Computed values

Task: estimate the ωB97M-V/SMD//B3LYP-D4 result for the first transition state in the aqueous cleavage of the Ga-O bond of Ga(OH)2(H2O)-OGa(OH)2(H2O) (a cluster model of Ga2O3) by HO2⁻ (keeping its O-O bond) (3 further explicit waters, etchant at 1 mol/L, a path on which the metal first binds the new group; at this point: Ga-O forms and H transfer).
Answer: Ga-O Wiberg bond order (bond to the leaving group) 0.43, intrinsic atomic orbital charge on the central Ga 1.29 e, intrinsic atomic orbital charge on the leaving O -0.82 e and Ga-O Wiberg bond order (forming bond) 0.32